{"compound": "Ru monomer on Cu(111) with a quarter of the first-layer atoms replaced by Mn", "method": "GGA-PBEsol", "remark": "functionals disagree on its spin; the added element's arrangement is assumed", "nearest-neighbour distance to Cu at the saddle point for the most facile hop [Å]": 2.35, "vertical distance above the clean surface's outermost atom at the saddle of the minimum-barrier hop [Å]": 1.64, "Bader charge in the transition state (TS) of the easiest hop [e]": -0.12, "abs(ms) of the adatom from Hirshfeld partitioning, saddle point of the lowest-barrier hop [Bohr magnetons]": 1.92}